r²SCAN gives MnRh2Ge4 in P4/mmm an elastic constant C33 of 246.0 GPa, an elastic constant C44 of 23.89 GPa, a Poisson's ratio (Hill average) of 0.410, a longitudinal speed of sound in a polycrystal of 4.865 km/s, a transverse speed of sound in a polycrystal of 1.903 km/s and an elastic Debye temperature of 261.6 K.

r²SCAN gives SrScPt2Ga2 in P-3m1 an elastic constant C33 of 100.8 GPa, an elastic constant C44 of 22.28 GPa, a Poisson's ratio (Hill average) of 0.343, a longitudinal speed of sound in a polycrystal of 3.793 km/s, a transverse speed of sound in a polycrystal of 1.853 km/s and an elastic Debye temperature of 225.8 K.

PBEsol gives YZn2SbO6 in R3 an elastic constant C33 of 196.8 GPa, an elastic constant C44 of 64.39 GPa, a Poisson's ratio (Hill average) of 0.317, a longitudinal speed of sound in a polycrystal of 6.216 km/s, a transverse speed of sound in a polycrystal of 3.218 km/s and an elastic Debye temperature of 470.2 K.

LDA predicts that InGaSSe in P3m1 has an elastic constant C33 of 34.60 GPa, an elastic constant C44 of 14.58 GPa and a Poisson's ratio (Hill average) of 0.259.

r²SCAN gives Mg2Zr2Sc in I4/mmm an elastic constant C33 of 85.42 GPa, an elastic constant C44 of 55.46 GPa, a Poisson's ratio (Hill average) of 0.274, a longitudinal speed of sound in a polycrystal of 5.209 km/s, a transverse speed of sound in a polycrystal of 2.907 km/s and an elastic Debye temperature of 339.8 K.

r²SCAN gives LaLuN2 in P4/mmm an elastic constant C33 of 282.9 GPa, an elastic constant C44 of 104.8 GPa, a Poisson's ratio (Hill average) of 0.232, a longitudinal speed of sound in a polycrystal of 5.659 km/s, a transverse speed of sound in a polycrystal of 3.344 km/s and an elastic Debye temperature of 436.1 K.

PBEsol gives Zr3NbAl2C2 in P3m1 an elastic constant C33 of 242.8 GPa, an elastic constant C44 of 108.1 GPa, a Poisson's ratio (Hill average) of 0.218, a longitudinal speed of sound in a polycrystal of 6.973 km/s, a transverse speed of sound in a polycrystal of 4.185 km/s and an elastic Debye temperature of 544.5 K.

PBEsol predicts that Fe2Al3 in I4/mmm has an elastic constant C33 of 223.1 GPa, an elastic constant C44 of 142.2 GPa, a largest spin moment on one atom of 0.122 μB, a Poisson's ratio (Hill average) of 0.237, a longitudinal speed of sound in a polycrystal of 7.607 km/s and a transverse speed of sound in a polycrystal of 4.466 km/s.